Formula, System, Functional, Remark, ¹⁷O C_Q [MHz]
InGaZnO₄ in a low-density amorphous state at 5.53 g/cm³, "O atom (bonded to 2 Ga and 1 Zn; 2.91 Å from the defect) (the higher in coupling of 2 such) at an O vacancy holding one H (charge -1; as H on metal; the missing O was bonded to 1 Ga and 2 Zn; nearest metals Ga at 1.6 Å, Zn at 2.4 Å, Zn at 2.8 Å, Zn at 3.3 Å and Ga at 3.3 Å)", HSE06 on r2SCAN geometries, "such values missed their lab check; a learned potential made the glass; metals trap two of the electrons, and in HSE06 such forms are almost never as stable as charge +1", 5.49